| Compound | Symmetry | Theory | Remark | Result |
|---|---|---|---|---|
| Sc2Ti4N5 | C2/m | r²SCAN | - | mean atomic volume 11.0 Å^3/atom |
| BaTeSe2 | P-421m | HSE06 | - | calculated VBM–CBM gap 1.85 eV |
| SrAl2ThO6(01-15) surface | R32, no. 155 | r²SCAN | - | valence band maximum below the vacuum level 5.85 eV |
| AgW19Te6Se32 | R3, no. 146 | r²SCAN+rVV10 | the magnetic order is undecided | maximum local moment m_max 0.09 Bohr magnetons; net magnetization 0.01 T; modulus of the electron spin polarization P(EF) 0.00 % |
| Sr3PbGa2Ta2O12 | R-3, no. 148 | r²SCAN | - | volumetric mass density 7.84 g/cc; ΔE vs. competing phases 13 meV/atom; E_coh 6.01 eV per atom |
| Bi3SbTe6 | R-3m, no. 166 | r²SCAN+D4 | - | G 17 GPa; Young's modulus 43 GPa |
| SnGe6As | P-3m1, no. 164 | r²SCAN+rVV10 | - | volumetric mass density 5.49 g/cc; ΔE vs. competing phases 21 meV/atom; E_coh 3.86 eV per atom; DOS at EF 0.14 per eV per atom |
| Gd2Cr3O12 | C2/c, no. 15 | r²SCAN | the magnetic order is undecided | magnetic moment 0.00 μB per atom |